Simulation summary

Within r²SCAN, the (001) surface of La2CrO6 (C2/c) (ending in LaO over O) is found to have an offset of occupied surface levels above the VB edge of 0.22 eV and a direction-averaged surface stress (tensile positive) of 0.5 N/m.
Within r²SCAN, the (100) face of sulvanite-type copper tantalum sulfide (terminated by half a layer of Cu, with 2 S beneath) is found to have an E_CBM − ESS (lowest unoccupied surface state) of 0.38 eV and a direction-averaged surface stress (tensile positive) of -0.1 N/m.
The point defect Se_i in orthorhombic BaCu2Se2 (Pnma, No. 62) (in the growth limit that most favours this defect) was studied in r²SCAN with HSE06 band edges (remark: further charges may be stable), where its defect formation energy at the valence band maximum (q = 0) equals 2.10 eV and its defect formation energy at the valence band maximum (q = -2) equals 5.21 eV.
The point defect Mg_i in trigonal BaMg5As4 (P-3m1, No. 164) was studied in DD-RSH-CAM (remark: further charges may be stable), where its charge-state transition level (+/2+) referenced to the VBM equals 1.42 eV, its charge-state transition level (+/2+) under the CBM equals 0.06 eV, its charge-state transition level (0/+) referenced to the VBM equals 1.47 eV and its donor ionization energy (0/+) equals 0.02 eV.
Within r²SCAN+rVV10 with HSE06 band edges, interstitial Cd in Cd2ZnTe3 (Cc) (remark: further charges may be stable) is found to have a charge-state transition level (+/2+) referenced to the VBM of 1.33 eV, a charge-state transition level (+/2+) under the CBM of 0.43 eV, a charge-state transition level (0/+) referenced to the VBM of 1.40 eV and a donor ionization energy (0/+) of 0.36 eV.
Within r²SCAN, the (10-10) face of hexagonal DyNiP (P63/mmc, No. 194) (terminated by 0.5 Dy (out of 2 Dy), with Ni (out of NiP), P (out of NiP), 1.5 Dy (out of 2 Dy) and NiP beneath) is found to have an outward relaxation of surface Dy atoms relative to the slab center of -0.36 Å.
The (111) face of orthorhombic C8H4N4O2Pb (C2221, No. 20) (H-terminated, with 2 N beneath, from the bulk band edges) was studied in r²SCAN+rVV10, where its EA equals 2.95 eV.
Within r²SCAN with HSE06 band edges, the point defect Dy_i in monoclinic dysprosium oxide (C2/m, No. 12) (remark: further charges may be stable) is found to have a ZPL energy for hole capture by the +2 charge state of 4.56 eV, a relaxation energy for hole capture in charge state +2 of 0.59 eV, an average phonon energy for hole capture in charge state +2 of 59 meV, a lower bound on the Huang–Rhys factor S for hole capture in charge state +2 of 10.0, a classical barrier height Eb for nonradiative h⁺ capture at q = +2 of 6.70 eV and a peak photon energy emitted if hole capture by the +2 charge state is radiative of 3.97 eV.
Within r²SCAN, the (211) face of tetragonal Ti2Pd2InBi (I-42d, No. 122) (terminated by half a layer of TiIn, with Pd, TiBi and Pd beneath and, on the other side, terminated by half a layer of TiIn, with Pd and TiIn beneath) is found to have an average surface energy of the two slab faces of 1.37 J m-2 and a mean direction-averaged surface stress (tensile positive) of 0.5 N/m.
Within r²SCAN, the (110) face of cubic Laves phase LuFe2 (terminated by half a layer of Fe, with LuFe beneath) is found to have a γ_surf of 1.80 J m-2.
Within r²SCAN, the (001) face of orthorhombic indium titanate (Pnma, No. 62) (O-terminated, with O and Ti beneath) is found to have an offset of occupied surface levels above the VB edge of 0.43 eV and a direction-averaged surface stress (tensile positive) of 1.4 N/m.
The point defect C_Sn in rutile tin dioxide (in the growth limit that most favours this defect) was studied in r²SCAN with HSE06 band edges (remark: further charges may be stable), where its defect formation energy at mid-gap equals 4.41 eV.
Within r²SCAN+rVV10, the (0001) face of hexagonal GST (P-3m1, No. 164) (Te-terminated, with Sb beneath, from the bulk band edges) is found to have an EA of 4.18 eV.
Within r²SCAN, the (001) face of monoclinic Ba3P3N7 (P2/c, No. 13) (Ba-terminated, with PN beneath) is found to have an outward relaxation of surface Ba atoms relative to the slab center of -0.12 Å.
Within r²SCAN+rVV10, orthorhombic HfZrN2I2 (Pmm2, No. 25) is found to have a strain ε of the layer when freed from the bulk of 0.0 %, a stacking period per layer in the parent crystal of 9.44 Å and a shortest interlayer contact of 4.21 Å.
Within r²SCAN+rVV10, PbO (Pbcm) is found to have a computed bandgap in the monolayer limit of 3.15 eV, a computed minimum direct band gap of the monolayer of 3.24 eV and a computed single-layer band gap including spin-orbit interaction of 3.02 eV.
Within r²SCAN, the (011) face of orthorhombic SrMg5Ga2 (Immm, No. 71) (terminated by half a layer of Sr, with Mg beneath) is found to have an E_vac − EF of 2.74 eV.
The (11-20) face of Chevrel-phase TlMo6S8 (S-terminated, with MoS beneath) was studied in r²SCAN, where its γ_surf equals 0.46 J m-2.
The point defect Li_i in monoclinic rubidium hydrogen sulfate (Pc, No. 7) (in the growth limit that most favours this defect) was studied in r²SCAN with HSE06 band edges (remark: further charges may be stable), where its defect formation energy at the valence band maximum (q = +1) equals -1.54 eV and its defect formation energy at the valence band maximum (q = 0) equals 2.83 eV.
The point defect v_P× in monoclinic CaFe3O(PO4)3 (P21/m, No. 11) (lattice site 2e, (x, y, z) = (0.68, 0.25, 0.11), at the P-rich chemical potential) was studied in r²SCAN+U, where its formation energy E_f equals 11.98 eV.
Within HSE06, the point defect As_Ta in B-tantalum pentoxide is found to have a ZPL energy for electron capture by the +1 charge state of 3.84 eV, a reorganisation energy λ for electron capture by a centre of charge +1 of 1.61 eV, an avg. phonon energy (e⁻ capture at q = +1) of 54 meV, a lower-bound estimate of the Huang–Rhys parameter S for electron trapping in charge state +1 of 29.7, a classical barrier for electron capture by multiphonon emission at a center of charge +1 of 0.78 eV and a photoluminescence peak energy for radiative recombination of a conduction-band electron with the defect in charge state +1 of 2.23 eV.
The (001) face of monoclinic C8H10K4O13 (C2, No. 5) (H-terminated, with KO2 beneath) was studied in r²SCAN+rVV10, where its offset of occupied surface levels above the VB edge equals 0.18 eV and its direction-averaged surface stress (tensile positive) equals -0.1 N/m.
Within HSE06, the point defect Nb_Ti in orthorhombic TiSn3O8 (Immm, No. 71) (remark: further charges may be stable) is found to have a charge-state transition level (0/+) referenced to the VBM of 2.97 eV and a donor ionization energy (0/+) of 0.81 eV.
Within r²SCAN, the (101) face of BaSi2-type barium digermanide (terminated by 2 Ge, with Ba beneath) is found to have a γ_surf of 0.61 J m-2.